Simulation summary

A neutral O_i center in YCuF6 (R-3, No. 148) (32-atom cell, from the pure elements) was studied in r²SCAN (remark: doubtful), where its formation energy E_f equals 2.37 eV. Within LDA (VWN), a (010) slab of Ti5In (about 12 Å thick) is found to have an electronic DOS in a window of about ±0.2 eV centered on the Fermi energy of 1.647 states/eV per atom. Within r²SCAN, a neutral V vacancy (next to 8 V) in V2Ru (P-3m1) (36-atom cell) is found to have a mean outward relaxation of the nearest neighbours around the defect of -0.042 Å and a maximum displacement of a host atom from its unrelaxed position of 0.049 Å. BaCaIr2N2 (P-4m2, No. 115) was studied in AM05, where its electronic DOS in a window of about ±0.4 eV centered on the Fermi energy equals 0.387 states/eV per atom. the Rh2Au3Zn4(10-10) surface (P-3m1, No. 164) (11.1 Å film) was studied in r²SCAN+D3(BJ)+SOC, where its E_vac − EF equals 4.70 eV. the CuGaOS(001) surface (P21/c, No. 14) (14.7 Å film) was studied in HSEsol, where its electron affinity χ equals 3.89 eV. Ga4Al3P3As4 (R3m, No. 160) was studied in PBEsol, where its G_Hill equals 44.81 GPa, its Young's modulus E in the Hill approximation equals 112.5 GPa, its C11 equals 144.5 GPa and its C12 equals 46.89 GPa. A Ge_Si center (5-fold site) in SrCuSi3 (I4mm, No. 107) (1 in 27) was studied in r²SCAN+D3(BJ)-ATM, where its electronic DOS in a window of about ±0.4 eV centered on the Fermi energy equals 0.206 states/eV per atom. A (001) film of La3Ag2Al4 (about 8 Å thick (on the ordered crystal's own axes), with Mg for the outermost Al) was studied in GAM, where its E_vac − EF equals 3.19 eV. Within r²SCAN+D4, a sheet of SiTe (Cmc21) (2 layers) is found to have an electron affinity χ of 3.89 eV. CaHOF (Pmn21, No. 31) was studied in SevenNet-0 (machine-learned potential), where its cell volume per atom equals 12.6 Å³ per atom. A C_B center in HfV2B6 (P-31m, No. 162) (1 in 18) was studied in TM (remark: doubtful: it includes the strain energy of another functional's geometry), where its ΔE_sub equals 1.89 eV. The (10-11) surface of Fe3SnGe (R-3m) (4.2 Å film) was studied in PBEsol, where its electronic DOS in a window of about ±0.2 eV centered on the Fermi energy equals 1.046 states/eV per atom, its spin polarization near EF equals -22.84 % and its maximum site-projected spin moment equals 2.367 μ_B. A Lu_Ir center in A15 Nb3Ir (6.25% Lu) was studied in r²SCAN+D3(BJ)-ATM+SOC, where its electronic DOS in a window of about ±0.4 eV centered on the Fermi energy equals 0.673 states/eV per atom. Within LDA, MgZr3N (Pmmm, No. 47) is found to have an electronic DOS in a window of about ±0.4 eV centered on the Fermi energy of 0.649 states/eV per atom. Within PET-OMAD-S (machine-learned potential), a neutral Al_Y center in YNi4Al (Cmmm, No. 65) (36-atom cell, from the pure elements) is found to have a formation energy E_f of 1.58 eV. Within r²SCAN, an Al_Ga center in Y2Ir3GaSi4 (P-4m2, No. 115) (1 in 4) is found to have a length of lattice vector a of 4.081 Å, a unit cell dimension c of 10.11 Å, an average nearest-neighbor distance at the 4-coordinate dopant site of 2.531 Å and a volume change per atom of 0.040 %. Within r²SCAN+D3(BJ)-ATM, the ZnSiO3 ilmenite(11-20) surface (4.8 Å film) is found to have an electron affinity χ of 3.73 eV. Within HSE06, RhCoNi2Ag2 (P1, No. 1) is found to have an electronic DOS in a window of about ±0.4 eV centered on the Fermi energy of 0.360 states/eV per atom, a spin polarization near EF of -29.12 % and a maximum site-projected spin moment of 2.303 μ_B. A neutral Se vacancy in a sheet of Zr2TiSe6 (36-atom cell) was studied in HSE06, where its computed widest band gap in the vicinity of the Fermi level equals 1.131 eV and its computed electronic gap between occupied and empty levels equals 0.000 eV. Within PBEsol, a neutral V_Cl center in NaGeCl3 (R3c, No. 161) (30-atom cell) is found to have a total spin magnetic moment of the cell of 1 μ_B and a maximum site-projected spin moment of 0.170 μ_B. Within PBEsol, a neutral V_Hf center in HfSn2SiO8 (I-4m2, No. 119) (48-atom cell, from the pure elements) is found to have a formation energy E_f of 17.11 eV. The (10-10) surface of AsTe2 (P-3m1) (14.3 Å film) was studied in HISS (remark: doubtful), where its electronic DOS in a window of about ±0.2 eV centered on the Fermi energy equals 0.430 states/eV per atom. Within r²SCAN+rVV10, a Si_Al center in ScV2AlO6 (R3, No. 146) (1 in 4) (remark: doubtful: the average over energy may be far from the value at the Fermi level itself, and can even change the other way) is found to have an electronic DOS in a window of about ±0.4 eV centered on the Fermi energy of 0.239 states/eV per atom. A (001) slab of TiTa2W8 (about 14 Å thick (on the ordered crystal's own axes), with Mo for the outermost W) was studied in PBEsol, where its average nearest-neighbor distance ⟨dNN⟩ equals 2.673 Å, its z_max − z_min of the atomic positions equals 12.60 Å and its nearest-neighbour separation between a substitutional atom and the host film equals 2.527 Å. Within HSE06, the (10-11) surface of CdO (P63/mmc) (8.2 Å film) is found to have a surface energy of 0.91 J m-2. Experimentally, CdO (Fm-3m) has a mean surface energy of 0.5 J/m² (rough surface enthalpy from heat of dissolution of powder, heat of solution calorimetry). Within r²SCAN+D3(BJ), an As_O center (site 3 of 3) in WAlO4 (C2/m, No. 12) (1 in 24) (remark: doubtful) is found to have a computed widest band gap in the vicinity of the Fermi level of 0.705 eV. CaMnCl6 (C2, No. 5) was studied in HSE06, where its computed widest band gap in the vicinity of the Fermi level equals 2.050 eV, its computed electronic gap between occupied and empty levels equals 2.050 eV and its maximum site-projected spin moment equals 3.240 μ_B. Within PBEsol, MnFe3B4 (Pc, No. 7) is found to have an electronic DOS in a window of about ±0.4 eV centered on the Fermi energy of 0.596 states/eV per atom, a spin polarization near EF of -44.30 %, a maximum site-projected spin moment of 1.817 μ_B and a ΔH_mix relative to MnB (I41/amd) and FeB (I41/amd) of -8.835 meV atom⁻¹. Within PBEsol, a neutral Na_i center in Na2UTe2O10 (C2/m, No. 12) (30-atom cell) is found to have a computed widest band gap in the vicinity of the Fermi level of 1.852 eV and a computed electronic gap between occupied and empty levels of 0.000 eV. Within HSE12, the CsKZn2As2(11-20) surface (P-3m1, No. 164) (6.3 Å film) is found to have a computed energy gap of 1.77 eV. the RuNi4(001) surface (Immm, No. 71) (6.2 Å film) was studied in r²SCAN-L (remark: doubtful: it includes the strain energy of another functional's geometry), where its surface energy equals 2.24 J m-2.